Computed values

substitutional Si on the C site near the interface of nitrided SiO2 on 4H-SiC(11-20), 2.1 Å past interface 2 into 4H-SiC, position bonded to 4 silicon atoms / TASK (remark: one site in one model; shallow levels aren't counted) / stable charge state across the 4H-SiC band gap 0.00 e